{"compound": "Zr₂BaAs", "space_group": "Cmcm, #63", "method": "r2SCAN meta-GGA", "ΔHf [eV per atom]": -0.74}
{"compound": "ordered Ge₀.₂₅Si₀.₇₅", "space_group": "R3̄m, #166", "system": "(0001)-oriented surface", "method": "r2SCAN meta-GGA", "surface energy σ [J m⁻²]": 1.54}
{"compound": "Ga₆Y₁₇GdO₃₆", "space_group": "Cm, #8", "system": "(010)-oriented surface", "method": "r2SCAN meta-GGA", "surface energy σ [J m⁻²]": 1.66}
{"compound": "TcSi", "space_group": "Pm3̄m, #221", "method": "r2SCAN meta-GGA", "mass per unit volume [g/cm³]": 8.18, "energy above the lowest-energy combination of other phases [meV/atom]": 100, "cohesion energy [eV per atom]": 5.89, "density of states at the Fermi level [per eV per atom]": 0.63, "measured": "TcSi (P213): density 7.848 g/cm³ (X-ray)"}
{"compound": "Ga₂Rh₃Li", "space_group": "P3̄m1, #164", "method": "r2SCAN meta-GGA", "net spin moment [μ_B/atom]": 0.00}
{"compound": "Ge₉Se₂", "space_group": "P3̄m1, #164", "method": "HSE06 hybrid DFT", "calculated electronic band gap [eV]": 0.64}
{"compound": "Sn₃Ga₅In₇Hf₅", "space_group": "F222, #22", "method": "DFT-LDA", "cell volume per atom [A^3/atom]": 19.3}
{"compound": "ScSbO₂", "space_group": "R3̄m, #166", "method": "r2SCAN meta-GGA", "G-modulus [GPa]": 50, "tensile modulus [GPa]": 134}
{"compound": "Nb₅Ge₃C", "space_group": "P6₃/mcm, #193", "system": "(0001)-oriented surface", "method": "r²SCAN+rVV10", "vacuum work function [eV]": 3.77}
{"compound": "CsSbO₃", "space_group": "R3̄, #148", "method": "r²SCAN+rVV10", "net spin moment [μ_B/atom]": 0.00}
{"compound": "Ta2NbCo3Si3", "space_group": "Pnma", "system": "(012) surface, no spin", "method": "r2SCAN meta-GGA", "surface energy σ [J m⁻²]": 3.13}
{"compound": "W₃TeF₁₆", "space_group": "P1, #1", "method": "r2SCAN meta-GGA", "ε_elec from r2SCAN": 2.70}
{"compound": "Sc7C5", "space_group": "C2/m", "method": "r²SCAN+rVV10", "mass per unit volume [g/cm³]": 3.68, "energy above the lowest-energy combination of other phases [meV/atom]": 86, "cohesion energy [eV per atom]": 6.24, "density of states at the Fermi level [per eV per atom]": 0.42}
{"compound": "HfLu₃N₄", "space_group": "R3̄m, #166", "system": "(011̄8)-oriented surface", "method": "r2SCAN meta-GGA", "vacuum work function [eV]": 1.92}
{"compound": "BeZn₃Te₄", "space_group": "Pmn2₁, #31", "method": "HSE06 with spin-orbit coupling", "calculated electronic band gap [eV]": 2.32}
{"compound": "Ga₃NiCa", "space_group": "I4mm, #107", "system": "(110)-oriented surface, no spin", "method": "r2SCAN meta-GGA", "surface energy σ [J m⁻²]": 1.15}